DFT (PBE) predicts that B2 RuAl (Pm-3m) (-2.4% uniaxial strain along [110]) has a D(E) averaged from about 0.2 eV below to about 0.2 eV above E<sub>F</sub> of 0.790 states/eV per atom, an average Fermi velocity of 5.529 10⁵ m/s, a strain energy per atom of 7.341 meV atom⁻¹ and an axial stress under uniaxial loading (tensile positive) of -7.260 GPa.

DFT (PBE) predicts that Ca1 Fe1 Mn1 P2 (I-4m2) (-1% biaxial strain in the (001) plane) has a D(E) averaged from about 0.2 eV below to about 0.2 eV above E<sub>F</sub> of 0.880 states/eV per atom, a strain energy per atom of 2.446 meV atom⁻¹ and a mean in-plane normal stress in the tension-positive convention of -2.546 GPa.